r²SCAN+rVV10 predicts that the (001) surface of α-PbO2-type (Pbcn) GeO2 (clean, lowest-energy termination found) (remark: not checked against measurements) has a specific surface energy of 1.73 J m⁻².
r2SCAN gives Rh incorporated on the In sublattice in InP (μ_tot(q = +2) = 0 μB, μ_tot(q = +1) = 1 μB) (remark: such barriers missed their lab check, and real ones can be far lower) a Marcus activation energy for electron capture by the defect in charge state +2 of 1.15 eV, a classical barrier for hole capture at charge state +1 (configuration-coordinate diagram) of 0.01 eV and a Marcus barrier height for hole trapping at the defect with charge +1 of 0.01 eV.
HISS predicts that O-vacancy defect near the interface of an amorphous HfO2 film on amorphous SiO2 (1.4 Å into the amorphous SiO2 from interface 2, total charge +1, reaction: H in the O vacancy → the vacancy + H on a nearby anion) (remark: one path at one site in one model; an end point may not be fully relaxed; may include a change elsewhere in the stack; the reactants have a lower arrangement; not checked against measurements) has a total-energy change from initial to final state of 1.07 eV.
PBEsol on HSE06 geometries gives a pair made of Ga incorporated on the Si sublattice and S incorporated on the C sublattice in 4H-SiC (4H polytype, charge 0, spin 1/2, on the hexagonal site of C and the hexagonal site of Si, about C1 symmetry, nucleus: Si with 3 C at 1.84 Å and 1 S at 2.17 Å, 3.62 Å from the atom with the most spin) (remark: may not be the lowest state of this charge; the cell is far too small for this state; sensitive to the k-mesh) a site spin magnetisation (Voronoi-cell integration) of 0.067 electrons.
optB86b-vdW on r²SCAN geometries gives Co solute in Ni2Al3 in P-3m1, no. 164 (Δμi ≤ 0 and vacancy E_f ≥ 0 as the only bounds on the rich limits, no limits from other compounds) (remark: the same calculation in r2SCAN missed its lab check; this route is in doubt) an equilibrium Ea for Al-vacancy-assisted diffusion from the ground-state site, Ni-rich of 3.34 eV and a Q (V_Al mechanism, equilibrium, Al-rich, from the most stable site) of 6.94 eV.
ωB97M-V//r²SCAN+rVV10 gives the reaction Mg* + F* + Zn(C2H5)2(g) → Mg(C2H5)* + ZnF(C2H5)(g) at a top Mg atom (originally bonded to 5 F) on (110) MgF2 (surface area of 1.58 nm² per cell) (remark: not checked against measurements) a reaction energy ΔE for taking up the ligand of 2.31 eV.
r²SCAN on HSE06 geometries predicts that a vacancy of O next to a vacancy of O in ZrSiO4 in I41/amd (charge +1, spin 1/2, about C2v symmetry, nucleus: Zr with 7 O at 2.05 to 2.25 Å, 3.7 Å from the atom with the most spin, mean of 2 alike) (remark: hardly checked against measurements for such a metal; the orbital term is left out, and may be large; the isotropic part lacks core polarization; in a test radical the isotropic part was over 25% off the all-electron value) has a Zr-91 spin-dipolar hyperfine constant A_dip (A∥ = A_iso + 2A_dip) of -5.40 MHz.
harmonic transition-state theory on optB88-vdW//rev-vdW-DF2 gives NH3* + F* ⟶ NH2* + HF* on the mixed Ni-Si termination of NiSi(010) with axes b < a < c (remark: the same calculation in rev-vdW-DF2 missed its lab check on barriers) a log10 of the forward reaction rate per site in s⁻¹ at unit coverages and 200 °C of -1.6, a log10 of the forward reaction rate per site in s⁻¹ at unit coverages and 300 °C of 1.4, a log10 of the forward reaction rate per site in s⁻¹ at unit coverages and 400 °C of 3.4 and a log10 of the reverse rate coefficient in s⁻¹ per surface site at 300 °C, for unit coverages of the reacting species of 12.7.
HSE06 gives a pair made of P incorporated on the Si sublattice and a Si vacancy defect in zinc-blende Si0.5Ge0.5 (chemically ordered alloy, total spin moment of 0 μ_B in the +1 charge state and 1 μ_B in the 0 charge state) (remark: the same atoms are lower as another defect; the spin is unsure) a mass-weighted structural difference ΔQ = (Σ mi ΔR_i²)^½ between charge states +1 and 0 of 2.54 amu^½ Å and a largest shift in atomic position between the relaxed +1 and 0 charge states of 0.14 Å.
DD-r²SCAN predicts that Sc on Mg's site next to a vacancy of Mg in MgO in Fm-3m (in its lowest form at each charge) (remark: not checked against measurements) has a relaxation volume in charge state +1 with the Fermi level at the valence band maximum of 6.3 Å^3 and an Ω_rel for q = +1 with EF at the conduction-band minimum of 16.7 Å^3.
rev-vdW-DF2 + harmonic transition-state theory predicts that F diffusion into the Mo(111) surface (initial state: most stable surface site, final state: most stable subsurface site down to 2.15 Å, moving atom: the most weakly adsorbed of 3 F per cell (5.8 nm⁻²), others remain adsorbed) (remark: not checked against measurements; metastable, as a structure with another adatom moved lies lower; a lower route may have been missed) has a base-10 logarithm of the rate constant in s⁻¹ at 200 °C of -47.0, a base-10 logarithm of the rate constant in s⁻¹ at 300 °C of -36.7 and a base-10 logarithm of the rate constant in s⁻¹ at 400 °C of -29.4.
LAK on r²SCAN geometries gives an H atom (of a hydroxyl; nearest O at 0.973 and 2.12 Å; its O has Zn at 2.03 Å (which has 4 O), In at 2.08 Å (5 O)) at an O vacancy holding two H (charge +2; as one H on metal and a hydroxyl; the missing O was bonded to 2 In and 1 Zn; nearest metals In at 1.8 Å, Zn at 2.5 Å, Zn at 2.7 Å, In at 2.8 Å and Zn at 3.2 Å) in non-crystalline In–Ga–Zn oxide with [In]:[Ga]:[Zn] = 2:1:2 (remark: such values missed their lab check, which had only other elements; a learned potential made the glass; the structure isn't a minimum in HSE06; includes a lasting rearrangement of the glass) a ²H quadrupolar coupling constant (C_Q) of 0.270 MHz and a η (EFG) of 0.08.
optB88-vdW//rev-vdW-DF2 predicts that adsorbed atomic Cl on Si-terminated TaSi2(10-12) precovered with 6.5 × 10¹⁴ I atoms/cm² (in-plane cell area 1.53 nm²) (remark: the same calculation in rev-vdW-DF2 missed its lab check on clean surfaces; the surface itself rearranges; the search may have missed a lower arrangement of the layer) has a ΔE_ads (negative for stable adsorption) of -2.75 eV and a ΔE_ads relative to the clean surface (positive = weaker adsorption) of 0.82 eV.
HSE06-D3(BJ)//r²SCAN+rVV10 gives a neutral Al atom on Si's site in clean Si(001)-2×1, calculated in a cell of four dimers (A = 1.18 nm² per surface cell) (remark: r2SCAN+rVV10 missed its lab check; includes a rearrangement of the surface; may include the trapping of the dopant's carrier) an E(layer 2) − E(layer 9) of -0.86 eV.
r²SCAN+rVV10 predicts that the etch step *ZrF4 + HCl(g) → *ZrF4-Cl + H (on 1 O), where Cl is shared with Zr (HCl splitting its H-Cl bond) on m-ZrO2(-111) with a fluorinated surface holding 18.0 F atoms per nm² (r(Zr–O) 1.97, 1.99 and 2.24 Å, r(Zr–F) 2.02, 2.07, 2.16 and 2.36 Å in the initial state, 1.33 nm² cell) (remark: not checked against measurements; a lower path may exist; the saddle may be that of another motion; the surface is metastable, as it has a lower form) has an activation energy Ea with respect to the adsorbed reactant state of 1.43 eV, a transition-state energy relative to the separated reactants of 1.03 eV and an overall energy barrier (largest rise from any state to a later one) of 1.43 eV.
RPBE on rescaled r²SCAN geometries gives a free-standing [10-10] NW (diameter 0.48 nm) of Re in P63/mmc, no. 194 (6-atom repeat unit, axial transport at 300 K) (remark: not checked against measurements; functionals differ widely on its moments) a ballistic conductance of 1.63 G₀, a ballistic Landauer conductance per cross-sectional area G/A of 0.674 ×10¹⁵ S/m², a Sharvin conductance per unit area relative to the bulk value of 0.611 and a bulk-normalized conductivity (CRTA, same τ as bulk) of 0.208.
LAK ΔSCF on r²SCAN geometries gives an O atom (of a hydroxyl; neighbours Zn at 2.06 Å (which has 4 O), Zn at 2.15 Å (4 O), In at 2.25 Å (6 O); H at 0.973 Å; 0.97 Å from the defect) at interstitial H (charge +1; as a hydroxyl; nearest metals Zn at 2.4 Å, Zn at 2.5 Å, In at 2.6 Å, Ga at 2.6 Å and Ga at 2.8 Å) in non-crystalline In–Ga–Zn oxide with [In]:[Ga]:[Zn] = 4:1:1 (remark: a learned potential made the glass; without the cell's charged background, about 0.2 eV higher per unit of positive charge) a ΔBE(O 1s) relative to the O mean in the defect-free film of 2.12 eV.
r2SCAN predicts that an O atom (bonded to 2 Ga and 1 Zn; 3.76 Å from the defect) at interstitial H (charge +1; as a hydroxyl; nearest metals Ga at 2.5 Å, Ga at 2.5 Å, Ga at 2.8 Å, Zn at 3.1 Å and Zn at 3.3 Å) in non-crystalline Ga-Zn oxide of metal composition Ga:Zn = 5:1 (remark: such values missed their lab check; a learned potential made the glass) has a ¹⁷O quadrupolar coupling constant C_Q of 6.96 MHz and a η (EFG) of 0.26.
CCSD(T) with measured sublimation enthalpies and rev-vdW-DF2's formation energy of the solid predicts that the reaction Sc(MeCp)3(g) + SiH3N(CH3)2(g) → ScSi(s) + 3 cyclo[C(CH2)CHCHCHCH](g) + CH3NCH2(g) + 7/2 H2(g) has a reaction enthalpy ΔH at T = 298 K of 6.62 eV.
DD-RSH-CAM predicts that Pt incorporated on the Hf sublattice in ordered Hf0.5Zr0.5O2 in P-1, no. 2 (ordered phase of the alloy) has a shortest Pt–O bond length, q = -2 of 1.96 Å, an off-centre displacement of the Pt atom at charge -2 of 0.85 Å, a shortest Pt–O bond length, q = -4 of 1.91 Å and an off-centre displacement of the Pt atom at charge -4 of 1.42 Å.
r²SCAN on r²SCAN+rVV10 geometries gives a surface Ir atom (bonded to 9 Ir, and to O of the adsorbate; 0.1 Å above the adsorbate-free surface's top heavy atom; one of 3 alike) beside intact adsorbed Ti(OiPr)4 on adsorbate-free Ir(111) (coverage 0.63 × 10¹⁴ cm⁻²) an Ir Bader charge (ground state) of 0.05 e and a net Bader charge of the core-ionized iridium atom, core-hole charge included of -0.10 e.
ωB97X-D3(BJ) predicts that the gas-phase protolysis GeCl2(OH)2 + H2O → GeCl(OH)3 + HCl has a new Ge–O bond length in the first product of 1.75 Å, a Mayer bond order of the new Ge-O bond in the first product of 1.14, a Ge Hirshfeld charge (first product) of 0.59 e, a new H–Cl bond length in the second product of 1.28 Å and a Mayer bond order of the new H-Cl bond in the second product of 0.99.
rev-vdW-DF2 predicts that the band of the antisymmetric Hf-O stretch of O bonded to two Hf (one mode per cell) at the reacting site after the step O-H* + Hf(OMe)4 → O-Hf(OMe)3* + MeOH on hydroxylated monoclinic HfO2(-111), with 2.3 terminal OH and 2.3 bridging OH per nm² (1.3 nm² cell) (remark: the product may have lower forms) has an average length of the bonds undergoing the stretching vibration of 1.938 Å.
rev-vdW-DF2 gives Ru(CH2CHCH2)2(cod) adsorbed on Ru(0001) precovered with 7.5 CO per nm² (1.59 nm² cell, cod: 1,5-cyclooctadiene) (remark: this method missed its lab check on clean surfaces) a ΔE_ads (negative for stable adsorption) of -1.72 eV.